Calculated properties

Within PBE+D3(BJ), monoclinic AsSbSeTe₂ (Cm) is found to have an average nearest-neighbor distance at the 6-coordinate As site of 2.874 Å.
trigonal Al₂BN₃ (P3m1) was studied in SCAN (remark: doubtful), where its electron effective mass equals 0.65 m_0.
rhombohedral CuSnO₃ (R3̄) was studied in HSE06 (remark: not the ground state), where its maximum atom-resolved spin moment equals 0.691 μ_B.
Within HSE06@PBE, Cs2Pb2F3Br3 (Pmm2) is found to have a calculated electronic band gap of 3.7 eV.
Within PBE, orthorhombic ZrSiO₄ (Cmc2₁) is found to have a formation enthalpy of -3.0 eV atom⁻¹. In experiments on ZrSiO4 (zircon, I41/amd), the formation enthalpy is -3.5138 eV/atom (298 K).
Within optB86b-vdW, Os4Cd3Si3 (C2/m) is found to have a calculated electronic band gap of 0.0 eV.
Within rev-vdW-DF2, trigonal PbZnTe₂ (P3m1) is found to have a formation enthalpy of -0.3 eV atom⁻¹.
Within GW (G₀W₀@LDA), trigonal S (P3₁21) is found to have a calculated electronic band gap of 4.2 eV. Experimentally, S (native sulfur, Fddd) has a band gap of 2.6 eV (approximate).